DFT results

When hexagonal CaYCuAs2 [P6_3mc] is calculated with r2SCAN, the shear modulus is 48.4 GPa, the Young's modulus of elasticity is 119 GPa, the Poisson ratio (ν) is 0.23, the calculated density is 5.19 g cm⁻³, the incompressibility K is 71.0 GPa and the universal anisotropy is 0.13.